Simulation summary

At the RPA@r²SCAN level, Na2InNbO4 (I-42m, tetragonal) shows a ΔE_f of -2.1 eV per atom. At the DFT (LDA) level, LaYO2H2 (P-4m2, tetragonal) shows a ΔE_f of -2.5 eV per atom. According to SevenNet-0 (machine-learned potential), Hf2GeAs3 (P-4m2) has a ΔE_f of -0.7 eV per atom. At the DFT-HSE06 level, GaAl3P2Sb2 (R3m, rhombohedral) shows a ΔE_f of -0.4 eV per atom. According to DFT-r2SCAN, PtCu (Pm-3m, cubic) has a ΔE_f of -0.1 eV per atom. At the MACE-MPA-0 (machine-learned potential) level, TiAuNiAl (F-43m) shows a ΔE_f of -0.5 eV per atom. According to PET-OMat-S (machine-learned potential), K4STe (R-3m, rhombohedral) has a ΔE_f of -1.0 eV per atom. At the vdW-DF-C09 level, HfZrCTe (P-6m2) (remark: doubtful: it includes the strain energy of another functional's geometry) shows a ΔE_f of -1.0 eV per atom. According to DFT-PBEsol, Sr4NiPtCu2P4 (Imm2, orthorhombic) has a ΔE_f of -0.9 eV per atom. At the DFT-r2SCAN level, PbZnS2 (Pmn21, orthorhombic) shows a ΔE_f of -0.8 eV per atom. According to AM05, Hg4SnGe3S4 (P3m1, trigonal) (remark: doubtful: it includes the strain energy of another functional's geometry) has a ΔE_f of -0.1 eV per atom. According to DFT (LDA), ZrVCu (Imma, orthorhombic) (remark: doubtful: it includes the strain energy of another functional's geometry) has a ΔE_f of 0.0 eV per atom. At the DFT-PBEsol level, K2BeO2 (I4/mmm, tetragonal) shows a ΔE_f of -1.8 eV per atom. According to r²SCAN+rVV10, Zr2MnCo6Sn3 (Immm, orthorhombic) has a ΔE_f of -0.3 eV per atom. According to DFT-r2SCAN, TaCoSi (Cmcm) has a ΔE_f of -0.6 eV per atom. According to PET-OMat-S (machine-learned potential), BaSrPdSi (R3m, rhombohedral) has a ΔE_f of -0.5 eV per atom. At the DFT-r2SCAN level, Ti2AgAl3 (P3m1, trigonal) shows a ΔE_f of -0.1 eV per atom. At the DFT (LDA) level, Hf2TaNbC4 (Pmm2, orthorhombic) shows a ΔE_f of -0.9 eV per atom. At the r²SCAN+SOC level, Au3Sn6Bi2Sb (C2/m, monoclinic) (remark: doubtful: it includes the strain energy of another functional's geometry) shows a ΔE_f of 0.0 eV per atom. At the MACE-MPA-0 (machine-learned potential) level, Co4HfZrSi4 (Cmmm) shows a ΔE_f of -0.8 eV per atom. At the DFT-r2SCAN level, CsRb2NaF4 (Imm2, orthorhombic) shows a ΔE_f of -2.8 eV per atom. At the MS-PBEl level, Ga2B2AsPSb2 (C2) shows a ΔE_f of 0.0 eV per atom. According to TM, YPdAs (F-43m) has a ΔE_f of -1.1 eV per atom. At the r²SCAN+D4 level, Cd4Zn2Se3STe2 (C2, monoclinic) shows a ΔE_f of -0.7 eV per atom. At the RPA@PBEsol level, VCu (Pm-3m, cubic) (remark: doubtful: it includes the strain energy of another functional's geometry) shows a ΔE_f of 0.2 eV per atom. According to PBEsol+D3(BJ), Mg2ZnCdSe4 (I-4, tetragonal) (remark: doubtful: it includes the strain energy of another functional's geometry) has a ΔE_f of -0.8 eV per atom. At the DFT-PBEsol level, ZrTaC (P21/m, monoclinic) shows a ΔE_f of -0.6 eV per atom. According to SG4, Pd5In7 (I4mm) has a ΔE_f of -0.4 eV per atom. According to PET-MAD-S 1.6 (machine-learned potential), B5AlP4As2 (P3m1, trigonal) has a ΔE_f of -0.2 eV per atom. According to AM05, Li3Ag3Sb2O8 (R3) has a ΔE_f of -1.0 eV per atom. According to r²SCAN+rVV10, TaNi5 (F-43m, cubic) has a ΔE_f of -0.2 eV per atom. At the DFT-PBEsol level, LaPdCo4 (Cmmm, orthorhombic) shows a ΔE_f of -0.1 eV per atom.